Computed values

With PBEsol, we obtain for a neutral platinum vacancy in BaPtN (space group P4_2/mmc) (24-atom supercell, referenced to the pure elements) a ΔE_f of 2.6 eV.
Calculations on neutral zirconium on the copper site in Zr2CuTe4 (space group Fd-3m) (28-atom supercell, referenced to the pure elements) with r2SCAN yield a ΔE_f of 0.9 eV.
With r²SCAN+rVV10, we obtain for a neutral Si vacancy (9-fold site) in LaNi6Si4 (space group P-6m2) (33-atom cell, from the pure elements) a ΔE_f of 3.5 eV.
Calculations on a neutral Nb vacancy in Ta2NbIr (space group P42/mmc) (32-atom cell, from the pure elements) with PET-OMat-S (machine-learned potential) yield a ΔE_f of 3.0 eV.
Calculations on neutral germanium on the gallium site in PtGaGe (space group F-43m) (24-atom supercell, referenced to the pure elements) with r²SCAN+D3(BJ)-ATM+SOC yield a ΔE_f of 0.4 eV.
Calculations on a neutral titanium vacancy in TiVWSi6 (space group P2) (36-atom supercell, referenced to the pure elements) with r²SCAN+SOC (remark: doubtful: it includes the strain energy of another functional's geometry) yield a ΔE_f of 3.5 eV.
With PBEsol, we obtain for neutral cobalt on the tantalum site in TaCoSi (space group Pnma) (24-atom supercell, referenced to the pure elements) a ΔE_f of 2.1 eV.
With LDA, we obtain for a neutral Co-on-Pt antisite in TiCo2Pt (space group P4/mmm) (32-atom cell, from the pure elements) (remark: doubtful: it includes the strain energy of another functional's geometry) a ΔE_f of 1.4 eV.
With r2SCAN, we obtain for a neutral oxygen vacancy (site 4 of 9) in BaPb2Ti3O9 (space group Pm) (30-atom supercell, referenced to the pure elements) a ΔE_f of 6.1 eV.
With MACE-MPA-0 (machine-learned potential), we obtain for a neutral O vacancy in K2LaO6I (space group Fm-3m) (40-atom cell, from the pure elements) a ΔE_f of 2.4 eV.
With PBEsol, we obtain for a neutral H interstitial in Mg5NiO6 (space group C2/m) (36-atom cell, from the pure elements) a ΔE_f of 1.4 eV.
With r2SCAN, we obtain for a neutral P vacancy (next to 7 Mg) in CaMg5P4 (space group P-3m1) (40-atom cell, from the pure elements) a ΔE_f of 3.7 eV.
With SevenNet-l3i5+D3(BJ) (machine-learned potential), we obtain for a neutral Rb interstitial in Rb3RhF6 (space group P-1) (30-atom cell, from the pure elements) a ΔE_f of -1.6 eV.
With PBEsol, we obtain for a neutral As vacancy (site 2 of 2) in Sn4As3S (space group Cmmm) (32-atom cell, from the pure elements) a ΔE_f of 0.7 eV.
With PBEsol, we obtain for a neutral arsenic vacancy (site 1 of 5) in Ga8P3As5 (space group R3m) (48-atom supercell, referenced to the pure elements) (remark: doubtful) a ΔE_f of 3.1 eV.
Calculations on a neutral zirconium vacancy in ZrCuGa (space group F-43m) (48-atom supercell, referenced to the pure elements) with PBEsol yield a ΔE_f of 4.0 eV.
Calculations on a neutral Zr vacancy in Zr2Br3Cl3 (space group P-62m) (24-atom cell, from the pure elements) with LDA (remark: doubtful: it includes the strain energy of another functional's geometry) yield a ΔE_f of 1.6 eV.
Calculations on a neutral O vacancy (site 3 of 4) in Zn2GeO4 (space group R-3) (42-atom cell, from the pure elements) with r2SCAN yield a ΔE_f of 4.0 eV.
With PBEsol, we obtain for a neutral phosphorus vacancy in SrPt3P (space group Pm) (30-atom supercell, referenced to the pure elements) a ΔE_f of 2.6 eV.
With r²SCAN+D3(BJ), we obtain for a neutral Se vacancy (site 2 of 6) in Ga2Al2TeSe3 (space group P3m1) (48-atom cell, from the pure elements) a ΔE_f of 3.5 eV.
Calculations on a neutral yttrium vacancy in LaYOs4 (space group F-43m) (48-atom supercell, referenced to the pure elements) with r2SCAN yield a ΔE_f of 4.2 eV.
With PET-OMat-S (machine-learned potential), we obtain for a neutral cobalt vacancy in TaMnCo2 (space group Fm-3m) (32-atom supercell, referenced to the pure elements) a ΔE_f of 1.6 eV.
With HSE06, we obtain for a neutral O vacancy in Zr5Ge3O (space group P63/mcm) (36-atom cell, from the pure elements) (remark: doubtful: it includes the strain energy of another functional's geometry) a ΔE_f of 4.9 eV.
With r2SCAN, we obtain for a neutral nitrogen vacancy (next to 2 Cr and 4 Ti) in Ti4CrCN4 (space group C2/m) (30-atom supercell, referenced to the pure elements) (remark: not the ground state; doubtful: it includes the strain energy of another functional's geometry) a ΔE_f of 2.7 eV.
With rev-vdW-DF2, we obtain for a neutral chlorine interstitial in ZrSHCl (space group R3m) (28-atom supercell, referenced to the pure elements) a ΔE_f of 2.6 eV.
Calculations on a neutral O vacancy (site 3 of 3) in CdZn5O6 (space group P31m) (36-atom cell, from the pure elements) with vdW-DF-cx (remark: doubtful: it includes the strain energy of another functional's geometry) yield a ΔE_f of 4.1 eV.
With rVV10, we obtain for a neutral tellurium vacancy (site 3 of 7) in W4STe7 (space group P3m1) (36-atom supercell, referenced to the pure elements) a ΔE_f of 2.4 eV.
Calculations on neutral manganese on the gallium site in MnCoGa2 (space group I4/mmm) (32-atom supercell, referenced to the pure elements) with SevenNet-l3i5 (machine-learned potential) (remark: doubtful: it relaxed to a cell whose proportions differ from the given one's by over 8%) yield a ΔE_f of -0.1 eV.
With LDA, we obtain for a neutral sulfur vacancy in V2CS (space group R-3m) (28-atom supercell, referenced to the pure elements) (remark: doubtful: it includes the strain energy of another functional's geometry) a ΔE_f of 3.0 eV.
With PBEsol, we obtain for a neutral C interstitial in CaPt6B2 (space group P-31m) (27-atom cell, from the pure elements) a ΔE_f of 2.1 eV.
With PET-OMat-S (machine-learned potential), we obtain for a neutral selenium vacancy in Sc5Se4 (space group I4/m) (27-atom cell, Sc-rich growth conditions) a ΔE_f of 1.2 eV.
Calculations on a neutral Ir-on-Ti antisite in Ti3Nb3Ir2 (space group R32) (32-atom cell, from the pure elements) with PBEsol yield a ΔE_f of -0.1 eV.